[PET-OMat-S (machine-learned potential)] tetragonal PtNi3Al4 (I4/mmm): ΔHf = -0.73 eV/atom
[TASK] (10-10)-oriented hexagonal HfMoSi surface (P-62m), 6.1 Å slab: DOS near EF (about ±0.2 eV) = 0.670 states/eV per atom
[r²SCAN] orthorhombic HfZr2TiN2 (Amm2), carbon-on-nitrogen substitution (C_N) (next to 2 Hf, 2 Ti and 2 Zr), substitution level 1/8: DOS near EF (about ±0.4 eV) = 0.478 states/eV per atom
[HISS] (010)-oriented orthorhombic Sr2IrAuIn4 surface (Amm2), 11.2 Å slab: DOS near EF (about ±0.2 eV) = 0.517 states/eV per atom
[GGA-PBEsol] (001)-oriented monoclinic CsAuSe3 surface (C2/c), 3.5 Å slab: specific surface energy = 0.14 J/m^2
[PET-MAD-S 1.6 (machine-learned potential)] monoclinic Sn2Ge3Se4Te (Cm): ΔHf = -0.22 eV/atom
[rVV10] 2H-NbSe2 (P63/mmc), aluminum-on-niobium substitution (Al_Nb), substitution level 1/8 (remark: doubtful: the cells may differ in a second way, such as a distortion that only some of them made, so their differences needn't come from the stated change): substitutional energy = 2.06 eV
[rSCAN] (10-10)-oriented trigonal Ga3As2Sb surface (P31m), 6.2 Å slab (remark: doubtful: it includes the strain energy of another functional's geometry): specific surface energy = 0.56 J/m^2
[HSE] (100)-oriented tetragonal RhAl8 surface (I4/mmm), 16.8 Å slab: work function = 3.95 eV
[PET-OMAD-S (machine-learned potential)] NbW6Mo5 (Immm), (001) surface, 20.1 Å film: specific surface energy = 3.27 J/m^2
[r²SCAN+D3(BJ)] Hf3S3Se2Te (Cm), sheet, 2 layers (remark: doubtful): electron affinity = 4.91 eV
[SG4] NbV6Mo2, slab model of the (001) surface, ca. 9 Å thick, in the ordered crystal's own setting: DOS near EF (about ±0.2 eV) = 1.384 states/eV per atom
[HISS] CdHg2S3 (Imm2), (010) surface, 12.4 Å film: valence band maximum below the vacuum level = 6.69 eV
[GGA-PBEsol] tetragonal zircon BiVO4 (I41/amd), W substituting for V, 12.5% W: total magnetization of the cell = 1 Bohr magnetons, largest on-site spin moment = 0.403 Bohr magnetons
[HSE] (110)-oriented tetragonal CaC4O4 surface (I41/amd), 4.9 Å slab: calculated direct band gap = 5.256 eV
[LDA] monoclinic FeTi2Si2 (C2/m), antimony-on-silicon substitution (Sb_Si) (next to 3 Fe, 1 Si and 5 Ti), substitution level 1/12 (remark: doubtful: the average over energy may be far from the value at the Fermi level itself, and can even change the other way): DOS near EF (about ±0.4 eV) = 0.697 states/eV per atom
[HISS] tetragonal Pd9NiIn2 (P4/mmm) (remark: doubtful): spin polarisation in the vicinity of the Fermi level = -27.83 %, largest on-site spin moment = 1.019 Bohr magnetons
[LDA] tetragonal CaCo2Si2N (I4/mmm): DOS near EF (about ±0.4 eV) = 0.480 states/eV per atom
[PBEsol+DMFT] orthorhombic Zr2TiIr2In3 (Amm2): largest lasting magnetic moment of any d shell in the paramagnetic regime = 0.086 Bohr magnetons, largest instantaneous d-shell magnetic moment = 1.574 Bohr magnetons, quasiparticle mass enhancement = 1.040
[HSE] monoclinic Sc3GaAl2N6 (Pm), neutral scandium-on-aluminum antisite (Sc_Al) (site 2 of 2), supercell of 24 atoms: calculated max. energy gap near EF = 1.888 eV, calculated energy of the lowest unoccupied state relative to the highest occupied state = 1.888 eV
[HSE] Cd5Zn3S6Te2 (R3m), Sb substituting for Cd (site 5 of 5), 1 in 15: calculated max. energy gap near EF = 0.541 eV, calculated energy of the lowest unoccupied state relative to the highest occupied state = 0.541 eV, total magnetization of the cell = 1 Bohr magnetons, largest on-site spin moment = 0.337 Bohr magnetons
[SevenNet-l3i5 (machine-learned potential)] Co4PdPt5Ni2 (P1): K0 = 219 GPa
[TASK] monoclinic AlNbO4 (P2/c): average electron effective mass = 1.63 m₀
[r²SCAN+rVV10] Ba4OBr6 (P63mc), Cs substituting for Ba (10-fold site), 1 in 16 (remark: doubtful: it includes the strain energy of another functional's geometry): substitutional energy = 4.10 eV
[r²SCAN] orthorhombic ZrTiCoGe (Pmc21): ρ = 6.904 g/cm^3, mean NN distance = 2.532 Å, a = 3.701 Å, unit-cell parameter b = 5.258 Å, unit cell dimension c = 6.690 Å, average distance from Zr to its 7 nearest neighbors = 2.694 Å
[GGA-PBEsol] In6GaTe4Se3 (Cm), neutral In vacancy (site 5 of 6), 42-atom cell: DOS near EF (about ±0.4 eV) = 0.378 states/eV per atom
[MS2] rhombohedral In2Ga3AlN6 (R3), neutral gallium-on-indium antisite (Ga_In) (site 1 of 2), supercell size: 24 atoms, reference: pure elements (remark: doubtful: it includes the strain energy of another functional's geometry): formation energy E_f = -1.42 eV
[GGA-PBEsol] (11-20)-oriented rhombohedral Sn2Ge3SeTe4 surface (R3m), 4.3 Å slab: calculated band gap = 0.73 eV
[r²SCAN+rVV10] LiRuO3 (P21/m), (001) surface, 21.3 Å film: work function = 6.03 eV
[LDA] (110)-oriented NaCl-type GaTe surface, 10.2 Å slab: work function = 4.85 eV
[LDA] trigonal TaPt3S4Se4 (P3m1): DOS near EF (about ±0.4 eV) = 0.238 states/eV per atom
[optPBE-vdW] tetragonal Au3Ag12Cu (P4/mmm) (remark: doubtful): DOS near EF (about ±0.4 eV) = 0.290 states/eV per atom